We ran r2SCAN+rVV10 on KAlSi₃CS₆ (R3m, rhombohedral) and found that its total magnetic moment per atom is 0.00 μ_B/atom.
We ran r²SCAN on Ba6Sr21O26 (Fm-3m) (remark: the magnetic order is undecided) and found that its total magnetic moment per atom is 0.02 μ_B/atom.
We ran r²SCAN on Cu₃Cd₂Zn₂Al₃Te₈Se₂ (C2, monoclinic) and found that its K0 is 52 GPa.
We ran r²SCAN on LiCa3YMg3SeS7 (Pm) and found that its V/N is 23.2 Å3/atom.
When PbGe24Si11O72 (P2) (compare: mixture) is calculated with RPBE against the same mixture relaxed again, the RPBE formation energy with respect to the mixture of competing phases is -36 meV per atom.
When LaBiO₂Se (Amm2, orthorhombic) is calculated with r²SCAN, the V/N is 20.1 Å3/atom.
We ran rev-vdW-DF2 on MgSiSeS₂ (Cmc2₁, orthorhombic) and found that its calculated minimum vertical gap of the isolated monolayer minus its band gap is 0.01 eV, its single-layer E_vac − E_VBM (E_vac − EF for a metal) is 6.47 eV, its vacuum level difference across the freestanding monolayer is 0.00 eV, its calculated band gap increase from bulk to freestanding monolayer is 0.13 eV and its net magnetic moment per unit area of a freestanding monolayer is 0 μB per nm².
When Sr₃BeO₄ (R-3c, rhombohedral) is calculated with r2SCAN+rVV10, the shear modulus G is 53 GPa and the Young's modulus of elasticity is 134 GPa.
When Ca₂LaMg₂Ge₂O₈(AsO₄) (I4₁/acd, tetragonal) is calculated with r²SCAN, the V/N is 12.2 Å3/atom.
We ran r2SCAN+rVV10 on Sc₂GeSe₄ (R-3m, rhombohedral) and found that its total magnetic moment per atom is 0.00 μ_B/atom.
We ran r²SCAN on TiVZnC (P6₃mc, hexagonal) and found that its formation energy from the elements is -0.51 eV atom⁻¹.
We ran r2SCAN+rVV10 on SnAs₇ (R-3m, rhombohedral) and found that its total magnetic moment per atom is 0.00 μ_B/atom.
When ZnBe₃Se₄ (C2, monoclinic) is calculated with r2SCAN+rVV10, the total magnetic moment per atom is 0.00 μ_B/atom.
We ran r²SCAN on CsSc₄Ir₁₂Zn₂Ge₂ (I4/mmm, tetragonal) and found that its mean surface energy of the equilibrium morphology is 0.74 J m-2, its relative area of the most exposed facet family in the Wulff construction is 71 %, its flatness of the minimum-surface-energy crystal shape is 4.97, its elongation of the Wulff shape is 1, its Wulff crystal sphericity is 0.62 and its 5 nm particle formation energy is -0.393 eV atom⁻¹.
We ran HSE on AgZn₂InS₄ (I-42m, tetragonal) and found that its total magnetic moment per atom is 0.00 μ_B/atom.
When Mg₂ZrO₄ (P4₁22, tetragonal) is calculated with HSE, the calculated electronic band gap is 6.31 eV.